Task: estimate the DFT (r2SCAN) result for Nb3Co6Ga2Si in Immm.
Answer: net magnetic moment μ 0.58 μB per atom

Task: estimate the rev-vdW-DF2 result for Tl2GeBr4Cl2 in Imm2.
Answer: net magnetic moment μ 0.00 μB per atom

Q: What does r2SCAN+U give for NiMnO3 in P-31c?
A: The net magnetic moment μ is 0.00 μB per atom.
When NiMnO3 (ilmenite, R-3) is measured, the saturation moment per atom is 0.14 μB (approximate, per formula unit).

Task: estimate the DFT (r2SCAN) result for Be2OF2 in #187.
Answer: net magnetic moment μ 0.00 μB per atom

Task: estimate the DFT (r2SCAN) result for Ca2MnSb2 in #132.
Answer: net magnetic moment μ 0.00 μB per atom

Task: estimate the DFT (r2SCAN) result for C15 CaPt2 in #227.
Answer: net magnetic moment μ 0.00 μB per atom

Task: estimate the r2SCAN+rVV10 result for Rb2GeI2Cl4 in #139.
Answer: net magnetic moment μ 0.00 μB per atom

Task: estimate the r2SCAN+rVV10 result for V2Be2CN2 in P-3m1.
Answer: net magnetic moment μ 0.00 μB per atom

Task: estimate the r2SCAN+U result for TlCo3O6 in C2/m.
Answer: net magnetic moment μ 0.00 μB per atom

Q: What does HSEsol give for CdSiN2 in #122?
A: The net magnetic moment μ is 0.00 μB per atom.

Q: What does DFT (r2SCAN) give for NaFeN2 in I-42d?
A: The net magnetic moment μ is 0.00 μB per atom.

Q: What does DFT (r2SCAN) give for LaAl3Ge3 in #194?
A: The net magnetic moment μ is 0.00 μB per atom.